Computed values

Calculations on tetragonal silicon disulfide [I-42d] (+0.75% uniaxial deformation along [110]) with PBEsol on HSE06 bands + spin-orbit coupling yield a direction-averaged μe at room temperature of 127.3 cm2/V·s, an electron mobility along the stress direction at room temperature of 115.3 cm2/V·s, a mean electron mobility transverse to the applied stress at room temperature of 133.4 cm2/V·s, a direction-averaged hole drift mobility at room temperature of 22.99 cm2/V·s, a hole mobility parallel to the applied stress at room temperature of 23.01 cm2/V·s and a μp (⊥ stress, avg., 300 K) of 22.98 cm2/V·s.